## (111) surface of iridium with 25% of its fcc hollows occupied by oxygen in a 2×2 superstructure, Nb atom (in Cl4Nb; bonded to 4 Cl, and to O and 2 Ir of the surface) of reacted NbCl5 (split into Cl4Nb (on Ir and O) and Cl (on Ir)), coverage 0.98 per nm²
PBEsol ΔSCF on r²SCAN+rVV10 geometries results
remark: not checked against measurements; other products may be lower; less sure for a transition metal in a compound
EB(Nb 3d5/2) + Φ(adsorbate-free surface) − EB(Nb 3d5/2 of Nb bonded to 5 Cl in gas-phase NbCl5): -3.72 eV